First-principles data

crystal & symmetry & theory & result \\
\hline
AuMoNi2 & P4/mmm & r2SCAN & interband ε2 (0.5 eV) 71; interband ε2 (0.75 eV) 52; interband ε2 (1 eV) 47; interband ε2 (1.25 eV) 37; interband ε2 (1.5 eV) 30; interband ε2 (2 eV) 29 \\
Be4TcTi & F-43m & r2SCAN & interband ε2 (0.5 eV) 19; interband ε2 (0.75 eV) 37; interband ε2 (1 eV) 15; interband ε2 (1.25 eV) 13; interband ε2 (1.5 eV) 19; interband ε2 (2 eV) 36 \\
AmKS2 & R-3m & r²SCAN+rVV10 & interband ε2 (0.5 eV) 2.3; interband ε2 (0.75 eV) 4.2; interband ε2 (1 eV) 0.83; interband ε2 (1.25 eV) 0.65; interband ε2 (1.5 eV) 0.15; interband ε2 (2 eV) 1.4 \\
AgAu3Pd2 & Fddd & r2SCAN & interband ε2 (0.5 eV) 34; interband ε2 (0.75 eV) 16; interband ε2 (1 eV) 19; interband ε2 (1.25 eV) 18; interband ε2 (1.5 eV) 17; interband ε2 (2 eV) 15 \\
Ca2YZn3 & P4/mmm & r2SCAN & interband ε2 (0.5 eV) 68; interband ε2 (0.75 eV) 26; interband ε2 (1 eV) 15; interband ε2 (1.25 eV) 13; interband ε2 (1.5 eV) 11; interband ε2 (2 eV) 11 \\
Y2Pd4GaSi3 & P-4m2 & r2SCAN & interband ε2 (0.5 eV) 77; interband ε2 (0.75 eV) 39; interband ε2 (1 eV) 28; interband ε2 (1.25 eV) 18; interband ε2 (1.5 eV) 14; interband ε2 (2 eV) 11 \\
AgMg6Pd2 & P-3m1 & r2SCAN & interband ε2 (3 eV) 6.8; interband ε2 (5 eV) 2.8 \\
NiP2Ti2 & P6_3/mmc & r2SCAN & interband ε2 (3 eV) 14; interband ε2 (5 eV) 10 \\